Simulation summary

Al/F co-doped SrTiO3 perovskite (1 Al replacing Ti and 1 F replacing O per 4 f.u.), lowest-energy configuration found, zero stress, space group P4, pseudocubic axes with a ≤ b ≤ c; DFT-PBEsol (remark: the same calculation in PBEsol on the r2SCAN+rVV10 structure missed its lab check); ε∞ along a 5.34; ε∞ (E ∥ b) 5.34; optical permittivity ε∞ along c 5.07
8-formula-unit anatase TiO2 cell containing 1 Pb_Ti and 2 F_O, energetically most favorable arrangement found, stress-free (P-42m), referred to the ideal anatase cell with a ≤ b; DFT-PBEsol (remark: the same calculation in PBEsol on the r2SCAN+rVV10 structure missed its lab check); ε∞ along a 5.87; ε∞ (E ∥ b) 5.87; optical permittivity ε∞ along c 5.83
periodically repeated stack of (001)-oriented TiO2 and SnO2 layers on a common anatase lattice, 2 and 2 cation planes in turn, stress-free, space group Pmma, the ideal anatase cell's axes a ≤ b; DFT-PBEsol (remark: the same calculation in PBEsol on the r2SCAN+rVV10 structure missed its lab check); ε∞ along a 5.61; ε∞ (E ∥ b) 5.13; optical permittivity ε∞ along c 5.10
rutile TiO2, (110) film at +1% biaxial strain, space group Imma, the ideal rutile cell's axes a ≤ b; DFT (LDA) (remark: the same calculation in PBEsol on the r2SCAN+rVV10 structure missed its lab check); ε∞ along a 7.33; ε∞ (E ∥ b) 7.33; optical permittivity ε∞ along c 8.81
8-formula-unit anatase TiO2 cell containing 2 La_Ti and 2 F_O, energetically most favorable arrangement found, stress-free (P-1), referred to the ideal anatase cell with a ≤ b; DFT (LDA) (remark: the same calculation in PBEsol on the r2SCAN+rVV10 structure missed its lab check; the anatase cell is partly reconstructed); ε∞ along a 5.15; ε∞ (E ∥ b) 5.66; optical permittivity ε∞ along c 5.48
rutile cell of 8 TiO2 formula units with 1 Ti replaced with Al and 1 H inserted interstitially, most stable arrangement found, (001)-oriented film, -2% in-plane biaxial strain, P1 symmetry, axes of the ideal rutile cell, a ≤ b; PBEsol on r²SCAN+rVV10 geometries (remark: this method missed its lab check); ε∞ along a 6.60; ε∞ (E ∥ b) 6.69; optical permittivity ε∞ along c 7.49
rutile TiO2 with 2 Y for Ti and 1 O vacancy in 8 formula units, lowest arrangement found, (110) film clamped to the lattice of RuO2, space group Cm, the ideal rutile cell's axes a ≤ b; PBEsol on r²SCAN+rVV10 geometries (remark: this method missed its lab check; the rutile cell is partly reconstructed; for one orientation of the dopants); ε∞ along a 5.24; ε∞ (E ∥ b) 5.55; optical permittivity ε∞ along c 5.93
perovskite-phase CaTiO3 with 1 titanium substituted for calcium and 1 calcium vacancy for every 8 formula units, lowest arrangement found, stress-free, space group Pmm2, pseudocubic axes a ≤ b ≤ c; DFT-PBEsol (remark: the same calculation in PBEsol on the r2SCAN+rVV10 structure missed its lab check); ε∞ along a 6.27; ε∞ (E ∥ b) 6.24; optical permittivity ε∞ along c 5.54
rutile TiO2, coherent (001) epitaxy on WO2, film space group I-4, axes as in ideal rutile, chosen so that a ≤ b; DFT-PBEsol (remark: the same calculation in PBEsol on the r2SCAN+rVV10 structure missed its lab check); ε∞ along a 5.58; ε∞ (E ∥ b) 5.58; optical permittivity ε∞ along c 7.66
perovskite polymorph of YScO3, Pnma, cell relaxed at zero pressure, pseudocubic frame with a ≤ b ≤ c; DFT (LDA) (remark: the same calculation in PBEsol on the r2SCAN+rVV10 structure missed its lab check); ε∞ along a 4.87; ε∞ (E ∥ b) 4.87; optical permittivity ε∞ along c 4.60
anatase TiO2:Ga,H (1 Ga replacing Ti, 1 interstitial H, 16-formula-unit cell), most stable of the configurations tested, unstressed, P1 space group, axes in the ideal anatase setting with a ≤ b; DFT-PBEsol (remark: the same calculation in PBEsol on the r2SCAN+rVV10 structure missed its lab check); ε∞ along a 6.64; ε∞ (E ∥ b) 6.52; optical permittivity ε∞ along c 6.02
perovskite LaScO3, (110) film at -2% biaxial strain, space group Pnma, pseudocubic axes a ≤ b; DFT (LDA) (remark: the same calculation in PBEsol on the r2SCAN+rVV10 structure missed its lab check); ε∞ along a 5.15; ε∞ (E ∥ b) 5.15; optical permittivity ε∞ along c 5.02
rutile TiO2, (110) film strained 25% of the way to the lattice of RuO2, space group Cmmm, the ideal rutile cell's axes a ≤ b; PBEsol on r²SCAN+rVV10 geometries (remark: this method missed its lab check; its symmetry isn't settled); ε∞ along a 7.53; ε∞ (E ∥ b) 7.53; optical permittivity ε∞ along c 8.87
cell of 16 MgO formula units in the NaCl structure with 4 Sr substituting for Mg, one quasirandom arrangement, vanishing stress tensor, sp. gr. P1, pseudocubic directions labeled so that a ≤ b ≤ c; PBEsol on r²SCAN+rVV10 geometries (remark: this method missed its lab check); ε∞ along a 3.57; ε∞ (E ∥ b) 3.57; optical permittivity ε∞ along c 3.63
anatase TiO2:Ge (2 Ge_Ti per 8 f.u.), one special quasirandom structure, stress-free, space group C2/m, axes of the ideal anatase cell ordered a ≤ b; DFT (LDA) (remark: the same calculation in PBEsol on the r2SCAN+rVV10 structure missed its lab check); ε∞ along a 6.05; ε∞ (E ∥ b) 6.01; optical permittivity ε∞ along c 5.79
a (101) superlattice of rutile TiO2 and ZrO2, 2 and 1 cation planes in turn, stress-free, space group P21/c, the ideal rutile cell's axes; DFT-PBEsol (remark: the same calculation in PBEsol on the r2SCAN+rVV10 structure missed its lab check; the rutile cell can't hold a distortion that may lower it); ε∞ along a 6.18; ε∞ (E ∥ b) 6.42; optical permittivity ε∞ along c 7.24